DFT results

| compound | system | theory | remark | lg of the substrate-to-substrate uptake rate ratio, W(110) divided by Si₃N₄, T = 150 °C | lg of the substrate-to-substrate uptake rate ratio, W(110) divided by Si₃N₄, T = 250 °C | lg of the substrate-to-substrate uptake rate ratio, W(110) divided by Si₃N₄, T = 350 °C |
|---|---|---|---|---|---|---|
| adsorbate-free W(110) against non-crystalline Si₃N₄ with 4.3 NH₂ and 4.3 NH per square nanometre | initial uptake of tetrakis(dimethylamido)hafnium after the inhibitor CF3COOH (100 Pa; a full layer wherever it stays), under 10 Pa of precursor | transition-state theory on optB88-vdW//r2SCAN+rVV10 (no better than guessing on published processes) | r2SCAN+rVV10 missed its lab check on sticking probabilities; first steps on ideal surfaces, not a film's selectivity; one patch of a glass that a learned potential made; the slab has a lower form; this approach missed its lab check on selectivity; uptake on Si3N4 is rough; uptake on W(110) is rough | 15.7 | 14.6 | 13.9 |